Simulation summary

Calculations on the etch step (*C)Si(OH)3 + H2O(g) → *CH + Si(OH)4(g) (H2O breaking the last Si-C back bond; once the site has reacted with 2 H2O) on H-terminated 4H-SiC(0001) (one H per surface Si atom) (0.98 nm² cell) with rev-vdW-DF2//r²SCAN+rVV10 (remark: not checked against measurements; on the hexagonally stacked one of this polytype's two terraces) yield an adsorption energy of the pre-reaction complex (negative if exothermic) of -0.54 eV. Calculations on a parallel GaSe bilayer in AbbA AbbA stacking (at -4% biaxial strain, sites lettered from the bottom, anions in capitals) with optB86b-vdW (remark: not checked against measurements; sensitive to the choice of valence shells) yield a stacking energy relative to AbbA BccB of 58.14 meV per unit cell and a spacing of the atomic planes bounding the van der Waals gap of 3.846 angstrom. Calculations on the F_O–Sr_Hf center in HfZrO4 in Pc, No. 7 (polar orthorhombic phase, Hf and Zr in alternate (001) planes, charge 0, spin 1/2, on the O site with 2 Hf and 1 Zr at a mean 2.11 Å, about C1 symmetry, nucleus: O with 1 Hf at 2.01 Å, 1 Zr at 2.14 Å, 1 O at 2.26 Å and 1 Sr at 2.52 Å, 2.26 Å from the atom with the most spin) with r²SCAN on HSE06 geometries (remark: this charge is never the stable one; the defect's images may have set the spin's place) yield a ¹⁷O quadrupole coupling constant of -6.82 MHz and a Voronoi spin population of the atom of 0.437 electrons. Calculations on Ta self-diffusion along the Σ7 (321)[-111] symmetric tilt grain boundary in bcc Ta with DFT (PBEsol) (remark: the same calculation in r2SCAN missed its lab check) yield a Q along [1-45] (formation + migration) of 2.58 eV. With hybrid DFT (HSE06), we obtain for the Y_Al–N_i center in AlN (charge 0, spin 1/2, about Cs symmetry, nucleus: Al with 4 N at 1.79 to 1.88 Å, 1.79 Å from the atom with the most spin, mean of 2 alike) (remark: the isotropic part lacks core polarization) a ²⁷Al Fermi contact coupling A_iso of 28.9 MHz and a ²⁷Al dipolar hyperfine coupling b (A∥ = a_iso + 2b) of 6.58 MHz. With RPBE ΔSCF on r²SCAN+rVV10 geometries, we obtain for a C atom (bonded to 3 C and Ru; C-C 1.41 to 1.49 Å, C-Ru 2.28 Å) of intact adsorbed (2,4-dimethylpentadienyl)(ethylcyclopentadienyl)ruthenium on RuAl(110) (clean surface) (coverage 1.00 per nm²) (remark: not checked against measurements; partly dissociated, with a bond stretched by over 18%) a core-level C 1s binding-energy shift (relative to C bonded to 3 C and Ru in gaseous Ru(EtCp)(dmpd), 1.42, 1.43, 1.50 and 2.23 Å from its heavy neighbours, after adding the adsorbate-free surface's work function) of -0.76 eV. Calculations on an O atom (bonded to 1 In and 2 Zn at 1.88 to 2.04 Å) in amorphous In-Zn oxide (In:Zn = 1:1) (defect-free, quenched sample 5) with HSE06 on r²SCAN geometries (remark: such values missed their lab check; a learned potential made the glass) yield a C_Q (e²qQ/h) of ¹⁷O of 3.68 MHz. Calculations on Ag_i in amorphous HfO2 (charge 0, mean over cells' lowest sites) with DFT (r2SCAN) (remark: a learned potential made the glass; an electronic state is unsure) yield a Bader charge of Ag of 0.17 e and a net spin moment of 1 μB. With RPBE on rescaled r²SCAN geometries, we obtain for an added hydrogen atom in amorphous TaC (in one cell, at the most stable site, with nearby atoms Ta 2.04, Ta 2.08, Ta 2.22, Ta 2.48 Å away, without zero-point energy) (remark: not checked against measurements; the glass itself settled at a site, which makes this unsure; a learned potential made the glass) an energy change per atom on dissolving from H2 gas into the most stable site of -0.32 eV. With B3LYP-D4/C-PCM, we obtain for the intermediate in the aqueous cleavage of the Si-O bond of SiH(CH3)2-OSiH3 (a cluster model of a silylated oxide or low-k film) by F⁻ (3 further explicit waters, etchant at 1 mol/L, associative path; at this point: adduct) a Si–O distance to the leaving group of 1.849 angstrom, a Si–F bond distance (new bond) of 1.886 angstrom and an angle of the new bond relative to the bond to the leaving group of 171 degrees. Calculations on a regular Ga-O bond in the near-interface region of Al2O3 on the (0001) surface of Al0.25Ga0.75N (0.1 Å into the amorphous Al2O3 from interface 1, the Ga face, (0001), of Al0.25Ga0.75N against Al2O3, total charge 0, reaction: Ga-O + H2 → Ga-H + H-O) with DFT (r2SCAN) (remark: one path at one site in one model; only H's modes are counted; not checked against measurements) yield a forward-barrier shift from zero-point motion with hydrogen of 0.008 eV, a zero-point energy contribution to the forward reaction barrier for deuterium of 0.006 eV, a zero-point shift of the backward barrier, protium of -0.013 eV, a change in reverse barrier height due to zero-point energy, D case of -0.009 eV, a ΔE_ZPE (reaction, H) of 0.021 eV and a ΔZPE of reaction for D of 0.015 eV. With r²SCAN+rVV10, we obtain for the reaction Ge2H6(g) → Ge2H5* + H* (dissociative adsorption; Ge2H5 goes to the Ge adatom and H to the Ge rest atom) at an adatom and the nearest rest atom (bare Ge and bare Ge) on clean Ge(111)-2×2 adatom surface (1.66 nm² cell) (remark: this method missed its lab check on barriers; a lower path may exist) an Ea from the adsorbed state of 0.94 eV, a TS energy vs. separated reactants of 0.58 eV, a reverse barrier of 1.76 eV and an overall kinetic barrier (largest cumulative energy climb between any state and a later one) of 0.94 eV. With r²SCAN+rVV10, we obtain for Pca2₁ Hf0.75Zr0.25O2 with 12.5% Ga on cation sites, compensated by vacancies on 3.12% of O sites (stress-free, one quasi-random Hf21Zr7Ga4O62 cell) a mean atomic charge of Ga from Bader analysis of 2.01 e, a mean atomic charge of Hf from Bader analysis of 2.72 e, a mean atomic charge of Zr from Bader analysis of 2.69 e and a mean atomic charge of O from Bader analysis of -1.35 e. With collision-limit rate theory on PW6B95-D3(BJ)//ωB97X-D3(BJ), we obtain for the gas-phase ligand exchange ScCp2Cl + SiH3N(CH3)2 → Sc(N(CH3)2)Cp2 + SiH3Cl (remark: not checked against measurements; no saddle was found, and the real rate may be far lower) a log10 k∞ at 100 °C (upper limit, k∞ in cm³ molecule⁻¹ s⁻¹) of -23.8, a log10 k∞ at 200 °C (upper limit, k∞ in cm³ molecule⁻¹ s⁻¹) of -21.2, a log10 k∞ at 300 °C (upper limit, k∞ in cm³ molecule⁻¹ s⁻¹) of -19.4 and a log10 k∞ at 400 °C (upper limit, k∞ in cm³ molecule⁻¹ s⁻¹) of -18.2. Calculations on Ca on Hf's site next to interstitial F in monoclinic HfO2 in P21/c (net spin 0 μB at charge -1 and 1 μB at charge -2) with HISS (remark: the same atoms are lower as another defect; a lower electronic state was found; it has rearranged away from the named sites; one charge is never the lowest (negative U); the host also self-traps holes; such barriers missed their lab check, and real ones can be far lower) yield a classical barrier to hole trapping by the defect in charge state -2, from configuration-coordinate curves of 0.00 eV. Calculations on the point defect Fe_Ga in monoclinic Ga2O3 (charge -1, spin 2, on the Ga site with 6 O at a mean 2.00 Å, about Cs symmetry, nucleus: O with 3 Ga at 1.84 to 2.04 Å and 1 Fe at 2.10 Å, 2.1 Å from the atom with the most spin, mean of 3 alike) with hybrid DFT (HSE06) yield an isotropic hyperfine parameter a for ¹⁷O of -9.28 MHz, a uniaxial hyperfine constant b of the oxygen-17 nucleus (A∥ = a + 2b) of -1.78 MHz, a Voronoi spin population of the atom of 0.037 electrons, an atomic s spin population ρs (PAW sphere) of 0.004 electrons and a Np↑ − Np↓ in the atom's PAW sphere of 0.023 electrons. Calculations on a Si vacancy defect near the (111) Si/Si3N4 interface (3.7 Å into the Si from interface 1, at a site bonded to 4 Si) with hybrid DFT (HSE06) (remark: one site in one model; the defect moves or rebonds away from this site) yield a spin-only total magnetic moment of the supercell, charge state 0 of 0.00 μB and a nearest Si–Si spacing across the vacancy for q = 0 of 3.07 angstrom. With RPBE, we obtain for W at the Rh(111)/N-terminated wurtzite AlN(000-1) coincidence interface (one solute atom per 0.75 nm², matched at 4:3 surface cells, rotated by 30°, AlN strained by -0.1% and -0.1%) (remark: the same calculation in r2SCAN missed its lab check; an idealized interface, with no sites tried inside the AlN) a Rice-Wang strengthening energy per solute atom (positive = strengthening, negative = embrittling), solute remaining on the Rh surface of -0.09 eV. Calculations on an ordered monolayer of the thiol C6H5F9S (R-SH → RS* + ½ H2, R = 1H,1H,2H,2H-perfluorohexyl) on unmodified copper (100) (2.25 molecules per nm², 1 per cell) with rev-vdW-DF2 (remark: not checked against measurements) yield a work function Φ of the uncoated substrate of 4.81 eV. With r²SCAN+rVV10, we obtain for a shorted capacitor of wurtzite Al0.67Sc0.33N (0001) between Mo(110) electrodes (8 cation planes thick, ordered alloy with zigzag chains of the rarer cation, bcc Mo strained to fit the film, abrupt single-domain model, with 1 N removed and 1 O added for each outermost cation at its top interface, polarized toward the top interface, planes counted from the interface that the polarization points away from) (remark: not checked against measurements) an out-of-plane polar cation–anion displacement in cation layer 7 of 0.50 angstrom. With hybrid DFT (HSE06), we obtain for an O interstitial defect near the Al2O3–GaN(0001) interface (3.8 Å into the amorphous Al2O3 from interface 1, the Ga face, (0001), of GaN against Al2O3, bonded to 2 Al + 1 Ga at charge 0, bonded to 2 Al + 1 Ga at charge -2) (remark: one site in one model; a metastable level; the defect moves or rebonds away from this site; this method missed its lab check) an ε(0/-1) − E_VBM, GaN of 1.32 eV, a (0/-1) charge transition level below the CBM of GaN of 1.89 eV, an ε(0/-1) − E_VBM, a-Al2O3 of 1.86 eV and a (0/-1) charge transition level below the CBM of amorphous Al2O3 of 3.58 eV. With BEEF-vdW on rescaled rev-vdW-DF2 geometries, we obtain for the S_Si defect 5.0 Å beneath the Ni/Si-terminated (010) surface of NiSi (axes b < a < c) (remark: the same calculation in rev-vdW-DF2 missed its lab check on pure metals) an incorporation energy of S in place of Si (vs. gaseous H2S less H2 for S, crystalline Si for the removed atom) of 1.07 eV. With RPBE on r²SCAN geometries, we obtain for the point defect Ge_Mo in Mo3Al in Pm-3n, No. 223 (remark: not checked against measurements) a heat of solution of germanium (references: bulk Ge and bulk Mo) of 1.56 eV. With r²SCAN+rVV10, we obtain for the band of the rock of CH3 bonded to Al (mixed with the motion of the slab's own bonds; 2 modes per cell) at the reacting site after the step O-SiMe3* + AlMe2(OiPr) → O-AlMe(OiPr)* + SiMe4 (earlier: SiMe3(NMe2) binds at O-H and loses NMe2 as HNMe2) on α-cristobalite SiO2(101) with 4.9 single silanols per nm² (1.6 nm² cell) (remark: such values missed their lab check in r2SCAN+rVV10; the product may have lower forms; less sure, as it couples to atoms that were held) a mean harmonic wavenumber weighted by IR intensity of 651 cm-1. With hybrid DFT (HSE06), we obtain for the point defect Co_Si in sinoite (Si2N2O) (charge +1, spin 3, about C1 symmetry, nucleus: O with 1 Si at 1.63 Å and 1 Co at 1.74 Å, 1.74 Å from the atom with the most spin) a Np↑ − Np↓ in the atom's PAW sphere of 0.316 electrons. Calculations on an orthorhombic (Pca2_1) Hf0.5Zr0.5O2(001) ferroelectric capacitor with Pd(110) electrodes at zero bias (8 cation planes thick, ordered alloy, fcc Pd strained to fit the film, abrupt single-domain model, polarization counted from cubic fluorite, at the interface that the polarization points toward) with r²SCAN+rVV10 (remark: not checked against measurements; an electrode reconstructed) yield a vertical distance between the outermost film cations and the electrode's surface plane of 2.28 angstrom, a first-layer buckling of the electrode of 0.73 angstrom, an area-normalized Bader charge of the adjacent half-electrode of -2.12 e/nm², an average Bader charge of the film's outermost O atoms of -1.23 e and a largest outward offset of the film's O from its terminal cation layer of 0.64 angstrom. Calculations on a shorted capacitor of polar (Pca21) Hf0.5Zr0.5O2 (001) between O-ended IrO2(100) electrodes (8 cation planes thick, ordered alloy, rutile IrO2 strained to fit the film, abrupt single-domain model, polarization counted from cubic fluorite, with 1/2 O added for each outermost cation at its top interface, polarized toward the top interface) with TASK on r²SCAN+rVV10 geometries (remark: not checked against measurements; an electrode reconstructed; the reference film became distorted at an interface) yield a top-contact Schottky barrier for electrons minus that of the stoichiometric contact of 2.87 eV. With r²SCAN ΔSCF, we obtain for an In atom (with a share of the trapped electrons; neighbours O at 2.10, 2.14, 2.26, 2.29 and 2.61 Å; nearest metal Zn at 2.87 Å; 1.84 Å from the defect) at an O vacancy with one H 2.3 Å away (charge -1; as H on metal; the missing O was bonded to 2 In and 2 Zn; the metals nearest to the vacant site are Zn at 1.6 Å, In at 1.8 Å, Zn at 1.9 Å, In at 2.3 Å and Ga at 3.4 Å) in a-InGaZnO4 cooled at a rate of 270 × 10¹² K/s (remark: not checked against measurements; a learned potential made the glass; it may ionize in a larger cell; metals trap two of the electrons, and in HSE06 such forms are almost never as stable as charge +1; without the cell's charged background, about 0.2 eV higher per unit of positive charge) a XPS chemical shift ΔEb of the In 3d level relative to its mean in the defect-free film of -0.67 eV. Calculations on an O atom (bonded to 1 Ga and 2 Zn; 3.01 Å from the defect) at an O vacancy (charge 0; the missing O was bonded to 1 Ga and 2 Zn; nearest metals Zn at 1.6 Å, Zn at 1.6 Å, Ga at 1.6 Å, Zn at 3.2 Å and Zn at 3.4 Å) in Ga-Zn-O in the amorphous phase (Ga:Zn at. ratio 1:5) with DFT (r2SCAN) (remark: not checked against measurements; a learned potential made the glass; with the core hole its sign may differ) yield an initial-state O 1s binding energy relative to the average for oxygen in the defect-free film of -0.41 eV and a ΔEB(O 1s, initial state) with respect to the same site in the defect-free cell of 0.01 eV. With ωB97M-V/C-PCM//B3LYP-D4 with no outer waters and a literature proton hydration energy, we obtain for the aqueous equilibrium [MoO(OH)3(H2O)] + NO3⁻ + H⁺ ⇌ [MoO(NO3)(OH)2(H2O)2] (ligand, in any protonation state: nitrate) (remark: not checked against measurements, and ωB97M-V/SMD's mean absolute error on binding constants is 9.3 log units) a common logarithm of the reaction equilibrium constant at 25 °C of -1.3. With DFT (r2SCAN), we obtain for Ga diffusion by exchange with a vacancy in W2C in P-31m, No. 162 (on W's site, paired with a vacancy of W) (remark: this method missed its lab check) a Q at fixed vacancy concentration of 2.44 eV. With PBE0-D3(BJ)//ωB97X-D3(BJ), we obtain for the gas-phase dissociative ionization e⁻ + MoO2(NH2)(iPr-amd) → MoO2(NH2)⁺ + iPr-amd + 2 e⁻ (iPr-amd: N,N'-diisopropylacetamidinato) (remark: not checked against measurements) a thermochemical onset at 0 K of 12.31 eV.